Fe3NiO6 (No. 7) / r2SCAN+U / formation energy -1.48 eV per atom
CuNiS6 (Pnn2) / r2SCAN+rVV10 / density 3.87 g/cm³ / energy above competing phases 57 meV/atom / cohesive energy 3.63 eV/atom / states at Fermi level 0.53 per eV per atom
cesium bismuthide (No. 63) / DFT-PBE / theoretical band gap 0.00 eV [lab value: Cs3Bi (phase not stated): band gap = 0.55 eV]
Au2Rb4O (No. 139) / DFT-r2SCAN / formation energy -0.62 eV per atom
CrFeNaF6 (No. 1) / DFT-PBE / net magnetic moment 0.11 μB per atom
YSc4N5 (I4/mmm) / DFT-r2SCAN / net magnetic moment 0.00 μB per atom
iron antimonate (No. 113) / DFT-HSE06 / volume 11.0 Å³ per atom
CaLiSb (No. 129) / DFT-PBE / theoretical least direct gap 0.86 eV
MnNi2Se3 (No. 193) / r2SCAN+rVV10 / density 6.62 g/cm³ / energy above competing phases 29 meV/atom / cohesive energy 4.09 eV/atom
NaMnP (P4/nmm) / DFT-HSE06 / theoretical least direct gap 2.11 eV
EuCs3I5 (No. 140) / DFT-PBE / density 3.93 g/cm³ / energy above competing phases 73 meV/atom / cohesive energy 2.71 eV/atom [lab value: EuCs3I5 (phase not stated): density = 4.55 g/cm³ (hexagonal)]
HgLuNaF6 (No. 143) / DD-r2SCANH with spin-orbit coupling / theoretical band gap 7.61 eV
CsCoSn2S6 (P-31m) / DFT-PBE / formation energy -0.63 eV per atom
hexagonal gallium(II) sulfide / r2SCAN+D4 / theoretical band gap 1.96 eV [lab value: band gap = 2.5 eV]
CoLa2Cs2S5 (No. 160) / r2SCAN+rVV10 / theoretical least direct gap 1.11 eV
NiTeS (No. 12) / DFT-r2SCAN / net magnetic moment 0.00 μB per atom